First-principles data

BiSn6In6Cu8Sb3 in Pm, #6 was studied in HSE06 hybrid DFT, where its calculated band gap equals 0.0 eV. intermetallic CoPd2 (100) in C2/m, #12 (19.4 Å thick film) was studied in HSE06 hybrid DFT, where its calculated band gap equals 0.0 eV. Within HISS, intermetallic CuAl5 (101) in P4/mmm, #123 (10.9 Å thick film) is found to have a calculated band gap of 0.0 eV. Ta3HfC2As2 in P3m1, #156 was studied in HISS, where its calculated band gap equals 0.0 eV. Within r2SCAN meta-GGA, a (110) slab of rubidium hafnium telluride Rb4HfTe4 in I-42m, #121 (10.5 Å thick film) is found to have a calculated band gap of 2.7 eV. GaSiO3 (11-20) in P-31m, #162 (4.7 Å thick film) was studied in HSE06 hybrid DFT (remark: doubtful: the cells may differ in a second way, such as a distortion that only some of them made, so their differences needn't come from the stated change), where its calculated band gap equals 4.8 eV. A (110) slab of lead titanium oxide Pb2Ti3O8 in C2/m, #12 (10.6 Å thick film) was studied in r2SCAN meta-GGA, where its calculated band gap equals 2.8 eV. Within HSE06 hybrid DFT, the (100) surface of MgLaPd2Al in P4/nmm (6.4 Å film) is found to have a calculated band gap of 0.0 eV. intermetallic RuIrPd (11-20) in P3m1, #156 (4.1 Å thick film) was studied in DFT-LDA, where its calculated band gap equals 0.0 eV. A (010) film of Ca3YZr2N6 (about 10 Å thick ({11-20} on the underlying hexagonal axes), with Sr for the outermost Ca) was studied in r2SCAN meta-GGA, where its calculated band gap equals 0.0 eV. Within HISS, the (100) surface of YZrAs in I4/mmm (4.0 Å film) is found to have a calculated band gap of 0.0 eV. Within HSE06 hybrid DFT, a (110) thin film of intermetallic TiRu2Ni3Al4 (≈8 Å thick, Al → Ag substitution at the outermost Al sites) is found to have a calculated band gap of 0.0 eV. Within HSEsol, Nb4TaCN4 in I4mm, #107 is found to have a calculated band gap of 0.0 eV. ZrSnO4 in I41md was studied in r2SCAN+rVV10, where its calculated band gap equals 3.0 eV. Within DFT (PBEsol), Ir2LaGeSi (100) in I4mm, #107 (4.1 Å thick film) is found to have a calculated band gap of 0.0 eV. In3GaSe3S in Pmc21 was studied in HSE06+D3, where its calculated band gap equals 1.5 eV.